Calculated properties

crystal, method, energy relative to the P63mc structure [meV/atom]
21R-SiC, PET-OMAD-S (machine-learned potential), -1.02